Simulation summary

rutile tin dioxide (space group P4_2/mnm), native O interstitial, charge +1, spin 1/2, about C1 symmetry, nucleus: Sn with 6 O at 2.04 to 2.09 Å, 3.41 Å from the atom with the most spin by DD-PBE0 on HSE06 geometries → net spin on the atom (in its Voronoi cell) 0.000 electrons
bixbyite indium oxide (space group Ia-3), In vacancy, +1 charge state, total spin 1, In site with 6 bonds to O averaging 2.19 Å, approximate point group C1 by PBEsol on HSE06 geometries (remark: a lower, rearranged state exists; the state is in doubt) → net spin on all the In atoms -0.02 electrons, net spin on all the O atoms 2.02 electrons
single Ti atom on unsupported 1H-phase MoSe2 monolayer with one Mo atom removed, adatom at its adsorption site, supercell with 80 sheet atoms by HSE06+rVV10 on r²SCAN+rVV10 geometries → highest filled level relative to the vacuum (on the atom's side) -5.75 eV, lowest empty level relative to the vacuum (on the atom's side) -5.05 eV
amorphous Al2O3 with 7.2 OH per nm², reaction Hf(NEtMe)4 → Hf(NEtMe)3* + NEtMe* (Hf(NEtMe)4 = tetrakis(ethylmethylamido)hafnium), 2.22 nm² cell, gas at 10 Pa by transition-state theory on HSE06-D3(BJ)//r²SCAN+rVV10 (remark: r2SCAN+rVV10 missed its lab check on sticking probabilities; includes a surface proton's move; one patch of a glass that a learned potential made; the product can fall back, so it assumes a further step that takes 1 s; the slab has a lower form; with estimated vibrations) → log10 of the net rate per site in s⁻¹, ignoring competing reactions (150 °C) -2.0, log10 of the net rate per site in s⁻¹, ignoring competing reactions (250 °C) -4.9, log10 of the net rate per site in s⁻¹, ignoring competing reactions (350 °C) -7.0, log10 of the net rate per site in s⁻¹, ignoring competing reactions (450 °C) -8.5